First-principles data

With DFT (PBEsol), we obtain for AuCu in P4/mmm (on the lattice of NiCu) a ρλ figure of merit for basal-plane transport of 8.564 10⁻¹⁶ Ω m² and a ρλ along the c-axis of 6.714 10⁻¹⁶ Ω m². Calculations on an atomically thin sheet of HfTe5 (under an in-plane biaxial strain of +1.5%) with LAK yield a calculated band gap Eg of 0.00 eV. With DFT (PBEsol), we obtain for HfNbN2 in No. 123 (ε_[100] = +1%, uniaxial) (remark: doubtful) an E_strain of 0.814 meV/atom. Calculations on SnSi7C4Ge4 in No. 156 with rev-vdW-DF2 yield an average volume per atom of 15.6 Å³ per atom.